According to r2SCAN+rVV10, the band of the antisymmetric Mo-F stretch of F bonded to Mo (mixed with the wag of NH2 bonded to Si; motion of the slab's own bonds; 5 modes per cell) at the reacting site before the step N-MoF5* + N2H4 → N-MoF4(NHNH2)* + HF (earlier: MoF6 binds at N-H and loses F as HF; one surface proton had also moved) on β-Si3N4(0001) with 6.0 NH2 and 6.0 NH per nm² (1.5 nm² cell) (remark: not checked against measurements; less sure, as it couples to atoms that were held) has a per-cell infrared absorption intensity for light polarized normal to the surface of 70 km/mol.
According to PBE0-D3(BJ)/SMD//B3LYP-D4, the aqueous cleavage of the Si-O bond of Si(OH)2(O⁻)-OSiH3 (a cluster model of SiO2 in an alkali) by HF2⁻ (3 extra explicit H2O, [etchant] = 1 M, associative pathway) (remark: this method missed its lab check; the change with temperature is unreliable; continuum solvation is poor at so high a charge) has a log10 of the pseudo-first-order Eyring rate constant per bond in s⁻¹ at 80 °C and 1 mol/L etchant of 3.3.
At the ωB97X-D3(BJ) level, gaseous InMeF (name: fluoro(methyl)indium) shows an internuclear separation R(In–C) of 2.200 angstrom, an internuclear separation R(In–F) of 1.982 angstrom and a θ_C-In-F of 111 °.
According to B3LYP-D4/C-PCM, the intermediate in the aqueous cleavage of the Ge-Si bond of GeH2(SiH3)-SiH3 (a cluster model of SiGe) by OH⁻ with N(CH3)4⁺ (3 further explicit waters, etchant at 1 mol/L, its parts already together, direct path with no adduct; at this point: with the bond broken and a new group on the center) has a Ge–Si distance to the leaving group of 4.255 angstrom, a Ge-O bond length (entering group) of 1.834 angstrom and a ∠(new ligand–central atom–leaving group) of 47 °.
At the CCSD(T)//ωB97X-D3(BJ) level, the gas-phase dissociative ionization e⁻ + SiMe(OEt) → SiMe⁺ + OEt + 2 e⁻ (remark: not checked against measurements; a structure keeps a stray imaginary mode) shows an E_th (thermochemical, 0 K) of 11.77 eV.
At the r2SCAN+rVV10 level, Ru(EtCp)2 adsorbed on bare Si0.5Ge0.5(100), with buckled dimers (p(2×2)) (molecular adsorption, coverage 0.82 nm⁻²) (remark: partly dissociated, with a bond stretched by over 18%; one random arrangement of the alloy) shows a Bader charge on the adsorbate (net, positive for electron loss) of -0.35 e and an adsorption-induced vacuum level shift of -1.42 eV.
According to r2SCAN+rVV10, a free-standing (211) slab of antipolar orthorhombic (Pbca) HfO2 with 5 cation layers (indexed using lattice parameters 10.0, 5.2 and 5.0 Å, applied biaxial strain of +3%, nothing adsorbed) (remark: not checked against measurements) has a mid-film cation–anion polar displacement (in-plane magnitude) of 0.097 angstrom and a magnitude of the out-of-plane cation–anion polar displacement at the film center of 0.019 angstrom.
At the scalar-relativistic r2SCAN level, an isolated pair of neutral Kr and Ag atoms (lowest electronic state found) shows a highest occupied molecular orbital energy at a separation of 0.7 Å of -2.26 eV, a highest occupied molecular orbital energy at a separation of 0.8 Å of -2.29 eV, a highest occupied molecular orbital energy at a separation of 0.9 Å of -2.56 eV, a highest occupied molecular orbital energy at a separation of 1 Å of -2.84 eV, a highest occupied molecular orbital energy at a separation of 1.1 Å of -3.10 eV and a highest occupied molecular orbital energy at a separation of 1.2 Å of -3.29 eV.
At the r2SCAN level, an O atom (bonded to 2 In, 1 Ga and 1 Zn; 3.47 Å from the defect) at interstitial H (charge -1; as a hydroxyl; nearest metals Ga at 2.3 Å, In at 2.4 Å, In at 2.6 Å, Zn at 2.7 Å and In at 2.9 Å) in amorphous In-Ga-Zn oxide (In:Ga:Zn = 2:1:2) (remark: such values missed their lab check; a learned potential made the glass; metals trap two of the electrons, and in HSE06 such forms are almost never as stable as charge +1) shows a nuclear quadrupole coupling constant C_Q of ¹⁷O of -2.98 MHz and an EFG asymmetry parameter η of 0.84.
At the scalar-relativistic r2SCAN level, an isolated neutral Sn–Hf atom pair (unrestricted formalism, lowest electronic state obtained) shows a twice the total spin projection (2S_z) at 1.5 Å of 2, a twice the total spin projection (2S_z) at 2 Å of 0.00, a twice the total spin projection (2S_z) at 2.2 Å of 0.00 and a twice the total spin projection (2S_z) at 2.4 Å of 0.00.
According to PBE0-D3(BJ), gaseous NbF has a central-atom-to-ligand Nb-F distance of 1.873 angstrom, an intrinsic atomic orbital charge on the central Nb of 0.50 e and a QTAIM charge on the central Nb of 0.70 e.
At the LDA level, TiO2 anatase ((001)-oriented film under +2% biaxial strain, space group I41/amd, axes of the ideal anatase cell with a ≤ b, single domain, 0 K, constant strain) (remark: the same calculation in r2SCAN+rVV10 missed its lab check) shows an average static dielectric constant of 70.3, a through-thickness static relative permittivity of 26.4, a total (electronic + ionic) dielectric constant along a of 92.2, a b-axis static dielectric constant of 92.2 and a static dielectric constant along c of 26.4.
At the HSE06 on r2SCAN geometries level, an In atom (bonded to 4 O; to 5 O without the defect; 3.67 Å from the defect) at an O vacancy holding one H (charge +1; as H on metal; the missing O was bonded to 4 In; nearest metals In at 2.0 Å, In at 2.5 Å, In at 2.6 Å, In at 3.0 Å and In at 3.7 Å) in a-In2O3 (remark: such values missed their lab check, which had only other elements; a learned potential made the glass) shows a ¹¹⁵In quadrupole coupling C_Q (eQV_zz/h) of 227 MHz.
At the scalar-relativistic Hartree-Fock level, an isolated neutral As–Tl atom pair (most stable electronic state found, E = 0 for the dissociated atoms) (remark: not checked against measurements; lacks spin-orbit coupling, which matters here) shows an interaction energy ΔE_int at 1.8 Å of 7.861 eV, an interaction energy ΔE_int at 2 Å of 3.246 eV, an interaction energy ΔE_int at 2.2 Å of 1.125 eV and an interaction energy ΔE_int at 2.4 Å of 0.138 eV.
At the ωB97M-V//r2SCAN+rVV10 level, bis(ethylcyclopentadienyl)ruthenium adsorbed on a full inhibitor layer of butanethiol (bound by BuSH + OH* → C4H9S* + H2O; 3.0 per nm²) on hydroxylated monoclinic ZrO2(-111), with 4.5 bridging OH per nm² (1.33 nm² cell) (remark: not checked against measurements) shows an energy change on adsorption of the intact molecule (negative if bound) of -1.07 eV.
According to HSE06//r2SCAN+rVV10, 4H-SiC(0001), with one H on each top Si atom, after adsorbing 6.1 HCl per nm² (0.98 nm² cell) (remark: a rebuilt layer, which a real surface needn't reach; on the hexagonally stacked one of this polytype's two terraces; r2SCAN+rVV10 missed its lab check on level shifts) has a highest occupied energy level in the top half of the slab with respect to vacuum of -6.50 eV and a lowest empty level of the top half of the slab, measured from vacuum of -3.32 eV.
According to CCSD(T)//ωB97X-D3(BJ), the dissociation of RhCl(CO)2 into Rh(CO)2 and Cl in the gas phase (remark: not checked against measurements) has an energy required to break the bond at T = 0 K of 3.74 eV.
At the RPBE ΔSCF on r2SCAN+rVV10 geometries level, an O atom (bonded to C; one of 3 alike) of gaseous tricarbonyl(nitrosyl)cobalt (Co(CO)3(NO)) (free molecule) shows an O 1s XPS binding energy on the vacuum scale with single-line experimental calibration of 539.86 eV and an O 1s BE shift from O with 2 bonded H neighbors in H2O vapor of -0.04 eV.
At the r2SCAN-D4/SMD//B3LYP-D4 with 12 explicit outer waters level, the aqueous half-reaction [Cu(OH)2(H2O)3] + e⁻ ⇌ [Cu(OH)2]⁻ + 3 H2O (remark: the method's mean absolute error on like measurements is 0.30 V) shows an E°_red (vs. SHE) of -0.20 V.
At the DD-PBE0 level, an interstitial O2 molecule in a-InGaZnO of composition In:Ga:Zn = 3:1:2 (site bordering a void, molecular O2 with S = 1 for q = 0, O–In bond length 2.59 Å, other O without metal bonds) (remark: a learned potential made the glass; not checked against measurements, and a related check on crystals missed; one site in one model) shows a (0/2-) CTL below the CBM of 0.62 eV, a (0/-) CTL below the CBM of 0.78 eV and a (-/2-) CTL below the CBM of 0.46 eV.
At the HSE06 level, LuCd2 (P6/mmm) (remark: not checked against measurements; the lattice has imaginary phonons at 295 K in one or more functionals) shows a Fermi surface area (both spin channels included) of 28.8 Å⁻², a v_F (Fermi-surface average) of 9.04 ×10⁵ m/s and an electronic density of states at the Fermi energy, N(E_F) of 0.524 states/(eV atom).
According to RPBE//rev-vdW-DF2, SiClI2 on Si-terminated CoSi2(111) (remark: the same calculation in rev-vdW-DF2 missed its lab check) has a formation energy relative to HCl(g), SiH4(g), HI(g) and H2(g) of -2.15 eV.
According to r2SCAN on HSE06 geometries, a substitutional Ge atom adjacent to a substitutional Zn atom (GeSi–ZnSi) in c-silicon (charge -1, spin 1/2, about Cs symmetry, nucleus: Si with 3 Si at 2.33 to 2.36 Å and 1 Zn at 2.35 Å, 3.88 Å from the atom with the most spin, mean of 2 alike) (remark: sensitive to the k-mesh) has a spin density integrated over the atom's Voronoi cell of 0.032 electrons.
At the PBE0-D3(BJ)//ωB97X-D3(BJ) level, the vapor-phase ligand metathesis of Ti(CH3)Cl3 with Si2H6 giving TiHCl3 and CH3SiH2SiH3 (remark: not checked against measurements) shows an enthalpy of reaction at 298 K of 22.7 kJ mol⁻¹.
At the HSE06 level, an O vacancy with added 2 H near the interface of amorphous HfO2 on amorphous In2O3 (5.4 Å into the amorphous HfO2 from interface 1) (remark: one site in one model) shows a total spin magnetic moment (q = +1) of 1 Bohr magnetons and a Hirshfeld spin population of the most spin-polarized atom, Hf, charge state +1 of 0.44 Bohr magnetons.
According to harmonic transition-state theory on r2SCAN+rVV10//rev-vdW-DF2, Rh(CH2CHCH2)2(CH2CHCH)* → Rh(CH2CHCH2)2* + CH2CHCH* on Al/Rh-terminated RhAl(110) (remark: the same calculation in rev-vdW-DF2 missed its lab check on barriers) has a log10(k_f/s⁻¹) at 200 °C of 10.5, a log10(k_f/s⁻¹) at 300 °C of 11.2, a log10(k_f/s⁻¹) at 400 °C of 11.6 and a log10(k_rev/s⁻¹) at 300 °C, per site at unit coverages of 6.9.
According to optB88-vdW//rev-vdW-DF2, PH3(ads) on the mixed Ni–Si termination of NiSi(010) (unit cell edges b < a < c) (remark: the same calculation in rev-vdW-DF2 missed its lab check) has an adsorption energy (negative values indicate binding) of -1.01 eV.
At the DD-PBE0 on r2SCAN+rVV10 geometries level, Hf-doped rutile TiO2 (1 Hf replacing Ti in 8 formula units) ((001) film, 0% epitaxial strain, C2/m structure) (remark: not checked against measurements) shows a calculated VBM–CBM gap of 3.23 eV.
At the transition-state theory on r2SCAN+rVV10 level, the reaction Ru(CO)3(tmm·H)* + H2 → Ru(CO)2(tmm·H)(H2)* + CO on O-Ru(CO)3(tmm·H)* on amorphous Al2O3 (7.2 OH nm⁻²) formed by chemisorption of Ru(tmm)(CO)3 at a surface O-H site (1.11 nm² surface unit cell, gas-phase pressure of 10 Pa) (remark: not checked against measurements; one patch of a glass that a learned potential made; the precursor's own reaction is doubtful; the slab has a lower form; with estimated vibrations) shows an Arrhenius activation energy of the gaseous product's desorption step, 250 °C of 0.20 eV, a log10 of the pre-exponential of the product desorption step in s⁻¹ at 250 °C of 13.4 and a log10 of the desorption rate constant of the gaseous product in s⁻¹ at 250 °C of 11.5.
At the HSE06 on r2SCAN+rVV10 geometries level, wurtzite-type AlN with calcium substituted on 16.7% and hafnium on 16.7% of the cation sites ((0001) film, equibiaxial strain +3%, one SQS realization, cell contents Al32Ca8Hf8N48) (remark: this method missed its lab check) shows a calculated VBM–CBM gap (counting any defect levels) of 2.83 eV.
At the HSE06 on r2SCAN+rVV10 geometries level, Pca2_1 Hf0.5Zr0.5O2:(La,Ge) with 6.25% La and 3.12% Ge on the cation sublattice and 1.56% charge-compensating V_O on the O sublattice (zero stress, single Zr15Hf14La2GeO63 SQS cell, homogeneous polarization switching with polar and spacer layers interchanged) (remark: not checked against measurements; includes an atom's hop to another site) shows a polarization switching barrier of 34.7 meV per formula unit.
According to LAK on r2SCAN geometries, an O atom (bonded to 3 In; 2.71 Å from the defect) at interstitial H (charge -1; as H on metal; nearest metals In at 1.8 Å, In at 2.2 Å, Ga at 2.6 Å, In at 2.8 Å and In at 3.4 Å) in amorphous In-Ga-Zn-O (In:Ga:Zn = 3:1:1) (remark: such values missed their lab check; a learned potential made the glass; usually not the lowest form at this charge; includes a lasting rearrangement of the glass) has a nuclear quadrupole coupling constant C_Q of ¹⁷O of 3.31 MHz.